1. monoclinic YbCuAl₂ (#12), Hf-for-Yb substitution (HfYb) (20-fold site), 1/9 substitution: N12 (remark: doubtful: it includes the strain energy of another functional's geometry) substitution energy 1.1 eV
2. Ru2IrO6, (0001) film, about 8 Å thick ({111} on the underlying cubic axes): PBEsol a 3.426 Å, nearest-neighbor distance averaged over all atoms 2.075 Å, thickness t measured between outermost atomic centres 6.866 Å
3. cubic NiAg₇ (#225), Mg-for-Ag substitution (MgAg) (next to 12 Ag), 1/28 substitution: r²SCAN substitution energy -0.5 eV
4. TaNb4VC3 (P3m1), N substituting for C (next to 3 Nb and 3 V), 1 in 12: LDA D(E) averaged from about 0.4 eV below to about 0.4 eV above EF 0.507 states/eV per atom
5. monoclinic Ge₇Si₅ (#6), neutral vacancy on the Ge sublattice (VGe) (site 1 of 7), 24-atom supercell, Ge-rich conditions: r²SCAN E_f 3.1 eV
6. monoclinic ordered In₀.₆₂₅Al₀.₃₇₅P (#8), N-for-P substitution (NP) (site 1 of 8), 1/16 substitution: r2SCAN+D3(BJ) calculated largest eigenvalue gap in the neighborhood of the Fermi level 0.807 eV, calculated electronic gap between occupied and empty levels 0.807 eV
7. orthorhombic V₃Pd₅ (#65), Ti-for-vanadium substitution (Ti_V) (next to 8 Pd and 4 V), 1/12 substitution: PET-OMat-S (machine-learned potential) substitution energy -0.7 eV
8. La2CuSi (R3m), (11-20) surface, 4.2 Å film: r²SCAN calculated Eg 0.0 eV
9. tetragonal Ti₄MoNi (#123), neutral vacancy on the Ni sublattice (VNi), 24-atom supercell: N12 D(E) averaged from about 0.4 eV below to about 0.4 eV above EF 1.550 states/eV per atom
10. Mn3Ir (Fm-3m): r²SCAN total magnetic moment per atom 3.0 μ_B/atom
11. monoclinic CsNa₂Ag₃P₂ (#12): HSE06 mean atomic volume 25 Å³/atom
12. SrSeO3 (Pnma): PBEsol calculated largest eigenvalue gap in the neighborhood of the Fermi level 3.817 eV, calculated electronic gap between occupied and empty levels 3.817 eV
13. Mg3Co4Si4 (I-43m): r²SCAN a 6.842 Å
14. monoclinic Zr₂Nb₃TaGe₄ (#6): SevenNet-l3i5 (machine-learned potential) polycrystalline shear modulus in the Voigt-Reuss-Hill approximation 60.47 GPa, modulus of elasticity (Hill average) 160.1 GPa, maximum zone-centre phonon frequency ω_max of the modelled cell 264.6 cm-1, enthalpy of mixing ΔH_mix from the P4/m end members Zr₅TaGe₄ and Nb₅TaGe₄ 14.41 meV/atom, Poisson's ratio (Voigt–Reuss–Hill average) 0.324, vL (polycrystal) 5.175 km/s
15. triclinic ZnCd₄S₄Se (#1): BEEF-vdW (remark: doubtful: it includes the strain energy of another functional's geometry) E_form -0.7 eV per atom
16. monoclinic Al₄PAsSb₂ (#8): PBEsol electron effective mass m* 0.34 mₑ
17. Sc₄Co₂Au, (0001) film, roughly 14 angstroms thick, using the ordered phase's crystallographic axes: WC calculated Eg 0.0 eV
18. Pb2HfRuO6 (I4/m): r²SCAN total magnetic moment per atom 0.2 μ_B/atom
19. monoclinic YTiSi₂O₇ (#5), H-for-O substitution (HO) (site 2 of 4), 14.3% H substitution: r²SCAN total magnetic moment per cell 2 μ_B, largest on-site spin moment 1.334 μ_B
20. IrPtB4 (Pmm2): r2SCAN+rVV10 calculated Eg 0.0 eV
21. monoclinic AlSCl (#11), Si-for-Al substitution (SiAl), 1/8 substitution: mTASK total magnetic moment per cell 0.994 μ_B, largest on-site spin moment 0.309 μ_B
22. rhombohedral Ta₄Nb₃ (#166), (0001)-oriented surface, 13.2 Å thin film: r²SCAN work function 3.9 eV
23. orthorhombic Ta₂Ti₃C₅ (#71), (0 0 1)-oriented surface, 7.7 Å thin film: HSE06 D(E) averaged from about 0.2 eV below to about 0.2 eV above EF 0.266 states/eV per atom
24. monoclinic Cd₂Hg₂ZnSe₅ (#8): r²SCAN hole conductivity effective mass (directional harmonic mean) 0.114 mₑ
25. trigonal NaLiCuF₆ (#149), (112̄0)-oriented surface, 7.5 Å thin film: r²SCAN CBM depth below vacuum 7.9 eV
26. monoclinic V₂W₃N₅ (#8), neutral vacancy on the N sublattice (v_N) (site 4 of 5), 30-atom supercell: HSE06 D(E) averaged from about 0.4 eV below to about 0.4 eV above EF 0.279 states/eV per atom
27. cubic Ca₆ZrSe₈ (#225), neutral interstitial Ca (Caᵢ), 30-atom supercell: HSE06 (remark: doubtful: the run may have ended in a false, metastable or unconverged electronic or spin state) calculated largest eigenvalue gap in the neighborhood of the Fermi level 2.039 eV, total magnetic moment per cell 0.500 μ_B, largest on-site spin moment 0.197 μ_B
28. tetragonal AgCd₂AlS₄ (#121), (1 0 0)-oriented surface, 5.7 Å thin film: HSE03 calculated minimum vertical band gap 2.413 eV
29. monoclinic Y₆Ge₃Se₂Te (#12), neutral vacancy on the Se sublattice (VSe), 36-atom supercell: r2SCAN+D3(BJ)-ATM D(E) averaged from about 0.4 eV below to about 0.4 eV above EF 0.229 states/eV per atom
30. monoclinic In₃Al₄As₄Sb₃ (#8), Ge-for-Al substitution (GeAl) (site 4 of 4), 1/12 substitution: vdW-DF-cx calculated electronic gap between occupied and empty levels 0.000 eV
31. rhombohedral CdNiC₂O₆ (#148): LDA largest on-site spin moment 1.556 μ_B
32. Sc4TiAl3 (P4/mmm), neutral Ti vacancy, 32-atom cell: r²SCAN D(E) averaged from about 0.4 eV below to about 0.4 eV above EF 0.542 states/eV per atom, degree of spin polarisation around EF -2.20 %, total magnetic moment per cell 9.604 μ_B, largest on-site spin moment 1.580 μ_B